Computed values

- hexagonal KI in No. 194: DD-RSH-CAM with spin-orbit coupling calculated smallest vertical gap relative to the band gap Eg, both from DD-RSH-CAM 0.00 eV
- tetragonal Ce3Ta2N6 in No. 139, (001) facet: r2SCAN meta-GGA surface energy γ 1.38 J/m2
- tetragonal Na2Zr4Au3 in No. 139: r2SCAN+rVV10 volume per atom 22.6 Å³/atom
- Tl2SnCl6 in Fm-3m: r2SCAN+rVV10 magnetization M 0.00 μ_B/atom
- orthorhombic Zn2NI in No. 62, (011) facet: r2SCAN+rVV10 surface energy γ 0.64 J/m2
- zircon-type ScAsO4 in No. 141: r2SCAN meta-GGA ΔHf -2.47 eV/atom
- orthorhombic KSc2F7 in No. 65: DFT (PBEsol) volume per atom 13.9 Å³/atom
- rhombohedral Li2ZrTeO6 in No. 146: r2SCAN meta-GGA density 5.11 g/cc, energy of cohesion 5.11 eV/atom
- tetragonal VRe2Si2 in No. 127: r2SCAN meta-GGA volume per atom 13.8 Å³/atom
- tetragonal LuAcPt in No. 139: r2SCAN meta-GGA density 11.83 g/cc, E_compound − E_competing phases 63 meV/atom, energy of cohesion 5.42 eV/atom, D(EF) 0.86 per eV per atom
- tetragonal Ta4SiSb2 in No. 140: r2SCAN meta-GGA magnetization M 0.00 μ_B/atom
- MgAu3 in P63/mmc, (21-30) surface: r2SCAN meta-GGA surface energy γ 1.01 J/m2
- tetragonal La2Tl in No. 139: DFT (PBE) calculated E_gap 0.00 eV
- ReGa3 in Cmcm: r2SCAN meta-GGA magnetization M 0.00 μ_B/atom
- orthorhombic Ca3AlP3 in No. 62: HSE06 hybrid DFT calculated E_gap 1.54 eV
- orthorhombic KLiAu2O4 in No. 47: HSE06+D3 calculated E_gap 2.98 eV
- C in Si(001) (strain +1.2%, Δμ_Sb = −0.42 eV): our DFT code (r2SCAN) surface free energy 0.724 J/m2, clearing potential Δμ_clear -1.10 eV, average surface stress f -0.0940 N/m, distance to the nearest phase transition 0.68 eV
- cubic NaBaH3 in No. 221: r2SCAN+rVV10 calculated E_gap 2.70 eV
- trigonal NiS2 in No. 164: r2SCAN meta-GGA ΔHf -0.32 eV/atom [lab value: NiS2 (Pa-3): formation enthalpy -131.38 kJ/mol (298 K)]
- zinc zeolitic imidazolate framework with hydrogen in the 2-position and bromine in the 4,5-positions: PBE perturbation theory refractive index 1.486
- MgCuAl2 in Cmcm: DFT (PBEsol) calculated E_gap 0.00 eV
- tetragonal LaIrSn3 in No. 129: r2SCAN meta-GGA ΔHf -0.52 eV/atom
- Zr in siliceous CHA zeolite containing 2 Ge: our DFT code (PBE-D4) magnitude of the H2O adsorption energy 78.7 kJ mol⁻¹, magnitude of the CH3CN adsorption energy 105 kJ mol⁻¹, density 1.80 g/cc, pore-limiting diameter (PLD) 3.6 Å
- orthorhombic La3Mg4Ge4 in No. 71: r2SCAN meta-GGA volume per atom 23.9 Å³/atom
- Ba5Nb2O10 in Cmc21: r2SCAN meta-GGA density 5.88 g/cc, energy of cohesion 6.12 eV/atom
- rhombohedral La3Pt9H in No. 160, no spin: r2SCAN meta-GGA ΔHf -0.92 eV/atom
- rhombohedral CoAuO2 in No. 166: HSE06 hybrid DFT calculated minimum vertical gap between the valence and conduction bands 2.43 eV
- Hf2CO2 in P-3m1: G₀W₀@r2SCAN G0W0-corrected r2SCAN minimum direct band gap 2.82 eV, difference between the direct and fundamental band gaps (G0W0 from r2SCAN) 1.17 eV
- tetragonal Li2BaSnS4 in No. 121, (100) facet: band alignment in G0W0 (on r2SCAN's bands) G0W0 ionization potential 7.85 eV, E_vac − E_CBM (G0W0, most stable face) 3.52 eV
- tetragonal Mo2B in I4/mcm, (101) surface: r2SCAN+rVV10 surface energy γ 3.55 J/m2
- SnSe, doped with 10^20.1 cm⁻³ K, grown at 400 °C with anion share 1 and 10^−2.5 bar of hydrogen, annealed at 275 °C: VASP (PBEsol) log₁₀ of the hole density in cm⁻³ 20.14, log10 of the compensating charge density in cm⁻³ 13.12
- rhombohedral TiGeO3 in No. 148: rev-vdW-DF2 layer exfoliation energy 11.8 meV/Å^2